{"compound": "OH-terminated m-HfO2(-111) (terminal OH: 2.3 nm⁻², bridging OH: 2.3 nm⁻²)", "system": "surface Hf atom (bonded to 6 O, and to N of the adsorbate; 1.5 Å below the adsorbate-free surface's top heavy atom) beside the adsorbed product of the step O-H* + O-Hf(C5H5)(NMe2)2* → (O)2Hf(C5H5)(NMe2)* + HNMe2 (earlier: HfCp(NMe2)3 binds at O-H and loses NMe2 as HNMe2), areal coverage of 0.76 per square nanometer", "method": "HSE06 ΔSCF on r2SCAN+rVV10 geometries", "remark": "its lab check passed, but had no case like this; its calibration, in a metal, may not carry over; the product may have lower forms; less sure for a transition metal in a compound", "Hf 4f7/2 binding energy (referenced to the vacuum level of the adsorbate-free surface, calibrated to one measured line) [eV]": 21.23}
{"compound": "RhSi", "space_group": "Pnma", "system": "interstitial O, under 1 bar of O2, if no compound forms", "method": "DFT-r2SCAN", "remark": "not checked against measurements", "base-10 logarithm of the solid solubility of oxygen at 100 °C in atoms per matrix atom": -8.6, "base-10 logarithm of the solid solubility of oxygen at 400 °C in atoms per matrix atom": -7.0, "base-10 logarithm of the solid solubility of oxygen at 800 °C in atoms per matrix atom": -6.1}
{"compound": "rutile (100) TiO2/GeO2 SL", "system": "1 and 1 cation planes in turn, stress-free, space group Cmmm, the ideal rutile cell's axes", "method": "PBEsol on r2SCAN+rVV10 geometries", "remark": "this method missed its lab check", "a-axis high-frequency permittivity ε∞": 5.53, "high-frequency relative permittivity ε∞ in the b direction": 5.53, "high-frequency dielectric constant along c": 6.76}
{"compound": "amorphous oxide with a metal composition of In:Ga:Zn = 10:1:1", "system": "O atom (bonded to 3 In; 2.95 Å from the defect) at an O vacancy holding one H (charge -1; as H on metal; the missing O was bonded to 2 In and 1 Ga; nearest metals Ga at 2.0 Å, In at 2.7 Å, In at 3.0 Å, In at 3.1 Å and In at 3.4 Å)", "method": "HSE06 on r2SCAN geometries", "remark": "such values missed their lab check; a learned potential made the glass; it may ionize in a larger cell; metals trap two of the electrons, and in HSE06 such forms are almost never as stable as charge +1; includes a lasting rearrangement of the glass", "¹⁷O quadrupolar coupling constant C_Q [MHz]": 6.73}